MACE-MPA-0 (machine-learned potential) run on YPdAs2 (space group P4/nmm), (101) surface, 11.1 Å film (remark: doubtful: the cells may differ in a second way, such as a distortion that only some of them made, so their differences needn't come from the stated change) finished: surface energy = 0.84 J/m2
r²SCAN run on ScPt4Au (space group F-43m) finished: formation energy = -0.63 eV/atom
HSEsol run on AgCuAl₂Te₄(100) (space group I-42m), d_slab = 15.2 Å finished: ionization potential = 5.65 eV
r²SCAN run on half-Heusler ScNiSb(110) (space group F-43m), d_slab = 8.5 Å finished: ionization potential = 3.88 eV
r2SCAN+SOC run on InAl7As7Sb (space group Cm), Sn substituting for As (site 1 of 7), 1 in 21 (remark: doubtful: it includes the strain energy of another functional's geometry) finished: substitution energy = 2.58 eV
r²SCAN run on In₆P₃As₂Sb (space group Pm), neutral arsenic interstitial (Asᵢ), 24-atom simulation cell finished: largest shift of a host atom = 1.358 Å
r²SCAN run on Rb2KCu3AsP (space group R3m) finished: electron effective mass = 0.48 m_e
vdW-DF-cx run on Mg₄Ag₅Zn(110) (space group P4/mmm), d_slab = 6.9 Å finished: work function = 3.78 eV
PBEsol run on BaGaP₂O₈ (space group C2/m), neutral oxygen vacancy (V_O) (site 2 of 3), 36-atom simulation cell finished: density of states within about 0.4 eV of the Fermi level = 0.458 states/eV per atom
HSE06+D3 run on W₃Se₃S₂Te (space group Cm) finished: volume = 20.3 Å³/atom
HSE06 run on Hg3Zn3S4Te2 (space group Cm) finished: density = 6.328 g/cm³, mean distance to the nearest neighbour = 2.466 Å, lattice constant a = 15.39 Å, lattice constant b = 4.192 Å, lattice constant c = 9.973 Å, β of the conventional cell = 105.6 °
LDA (VWN) run on NaLuRuH₆ (space group F-43m), yttrium-on-lutetium substitution (Y_Lu), 1 out of 4 finished: calculated widest gap near the Fermi level = 2.464 eV, calculated gap between filled and empty levels = 2.464 eV
LDA run on NiPS (space group Pca21), (110) surface, 7.7 Å film finished: calculated band gap = 0.00 eV
r²SCAN run on AgCu₅(010) (space group Amm2), d_slab = 5.3 Å finished: mean distance to the nearest neighbour = 2.439 Å, distance between the film's outermost nuclei = 4.047 Å, shortest distance between two atoms = 2.372 Å
HSE06 run on Cu₂Zn₃(100) (space group Fdd2), d_slab = 4.3 Å (remark: doubtful: it includes the strain energy of another functional's geometry) finished: surface energy = 0.90 J/m2
r2SCAN+D3(BJ) run on TiSi₇C₈ (space group Cm), neutral carbon vacancy (V_C) (site 4 of 8), 32-atom cell, chemical potentials of the pure elements finished: formation energy = 4.50 eV
SevenNet-l3i5 (machine-learned potential) run on Ga4NPAs2 (space group Pmm2), O substituting for N, 1 in 4 finished: substitution energy = -2.39 eV
LDA run on Ba₃SiO₅ (space group I4/mcm), rhodium-on-silicon substitution (Rh_Si), 1 out of 4 (remark: doubtful: it includes the strain energy of another functional's geometry) finished: substitution energy = 9.17 eV
PBEsol run on Ta₆Ru₇ (space group R-3m) finished: formation energy = -0.17 eV/atom
PET-OMAD-S (machine-learned potential) run on PdSeS (space group P3m1), P substituting for S, 1 in 9 (remark: doubtful: it includes the strain energy of another functional's geometry) finished: substitution energy = -0.01 eV
PBEsol run on Ta₂Si (space group I4/mcm), iron-on-silicon substitution (Fe_Si), 1 out of 8 finished: substitution energy = 0.62 eV
MS1 run on Sr₄Zn₃Ga (space group Pmm2) finished: density of states within about 0.4 eV of the Fermi level = 0.781 states/eV per atom
BEEF-vdW run on SrNiCu₂Ga₄(10-10) (space group R-3m), d_slab = 5.9 Å (remark: doubtful: it includes the strain energy of another functional's geometry) finished: surface energy = 0.93 J/m2
HISS run on NiCuZnAl (space group P4mm), (110) surface, 8.2 Å film finished: density of states within about 0.2 eV of the Fermi level = 0.278 states/eV per atom